First-principles data

regular Si-Si bond with added H and OH near the interface of SiO2 on Si0.75Ge0.25(001) strained to Si, z = 1.6 Å into Si0.75Ge0.25, with z = 0 at interface 1 / r2SCAN (remark: one site in one model; one charge is only metastable; a lower structure may be missing; its depth differs with its charge; the same calculation in HSE06 missed its lab check) / transition level above valence band of Si0.75Ge0.25 (+2/+1): -0.35 eV / transition level above valence band of Si0.75Ge0.25 (+2/0): -0.55 eV / transition level above valence band of Si0.75Ge0.25 (+1/0): -0.75 eV